| Crystal | Space group | Method | Average bond length from Sn to its 12 closest atoms [Å] |
|---|---|---|---|
| Au₂Ag₈InSn | P1̄, No. 2 | PBEsol | 2.929 |
| Ag₇Sn₃ | C2/m, No. 12 | r2SCAN | 3.031 |